Calculated properties

Q: What does HSE06 (partly with r2SCAN force constants) + T-matrix and Boltzmann transport give for a vacancy on Zn's site in ZnInGaO4 [R3m] (ordered model, charge -2, no free-carrier scattering, averaged over directions) (remark: the same calculation in r2SCAN missed its lab check on dopants that give free carriers; the defect's scattering is probably a little low; the real, disordered material conducts heat much less well; a lower structure may have been missed; this charge state may not be the stable one)?
A: The critical defect density nc for a 10% loss of lattice thermal conductivity (LTC) at 300 K is 2.6e+19 cm^-3 and the critical defect density nc for a 50% loss of lattice thermal conductivity (LTC) at 300 K is 4.6e+20 cm^-3.

Q: What does r2SCAN+rVV10 give for α-cristobalite SiO2(101) (4.9 single silanols per nm²) with adsorbed OH (coverage 0.61 per nm², intact)?
A: The shortest hydrogen bond (O-H···O), adsorbate H to acceptor is 1.75 Å and the maximum change in O–H bond length upon adsorption is 0.020 Å.

Task: estimate the harmonic transition-state theory on RPBE//rev-vdW-DF2 result for the reaction Ru(CH2CHCHCH2)(PhEt)* → Ru(CH2CHCHCH2)* + PhEt* on Ru(0001) precovered with 1.3 PhEt per nm² (1.59 nm² cell, PhEt: ethylbenzene) (remark: an earlier saddle may be higher; may be too fast, as any rise to the separated fragments isn't counted; the reactant is unbound in this method, so this means little).
Answer: log10(kf/s⁻¹) at 200 °C 12.6, log10(kf/s⁻¹) at 300 °C 12.7 and log10(kf/s⁻¹) at 400 °C 12.8

Task: estimate the r2SCAN result for the (O_i + B_Si) complex in diamond cubic Si (charge -1, C1 but nearly Cs symmetry, local vibrational mode: the 2nd highest of 5).
Answer: harmonic vibrational frequency shift on substituting ¹⁰B for the defect's ¹¹B 25.0 cm-1 and ²⁸Si→³⁰Si isotope shift of the harmonic frequency for one Si atom 1.62 Å from the defect's O -3.3 cm-1